Simulation summary

Q: What does PBEsol give for AlMn3Mg2S8 (R-3m, No. 166)?
A: The formation energy is -0.87 eV per atom.

Task: estimate the PBEsol result for Ta2WRu (P4/mmm) (-3% uniaxial strain along [110]).
Answer: lowest optical phonon at the zone centre (negative if imaginary) 91.09 cm⁻¹

Task: estimate the PET-OMat-S (machine-learned potential) result for PtNiGe2 (Pmc21) (+2.4% uniaxial strain along [010], other dimensions held).
Answer: energy relative to the unstrained cell 4.695 meV/atom and uniaxial stress, positive in tension 3.903 GPa

Task: estimate the PET-OMat-S (machine-learned potential) result for L12 Pd3Fe (Pm-3m).
Answer: longitudinal speed of sound in a polycrystal 4.684 km/s, transverse speed of sound in a polycrystal 2.487 km/s and elastic Debye temperature 337.8 K